Calculated properties

At the r²SCAN+rVV10 level, a surface O atom (bonded to 2 Ga, and to Ga of the adsorbate; 1.7 Å below the adsorbate-free surface's top heavy atom; one of 2 alike) beside the adsorbed product of the step O-H* + O-GaMe2* → (O)2GaMe* + CH4 (earlier: GaMe3 binds at O-H and loses Me as CH4) on hydroxylated β-Ga2O3(010), with 5.8 terminal OH and 5.8 bridging OH per nm² (coverage 0.73 per nm²) (remark: the product may have lower forms) shows a shortest bond length O-Ga of 1.86 Å, a longest bond length O-Ga of 1.91 Å and a bond length O-Ga (to the adsorbate) of 1.97 Å.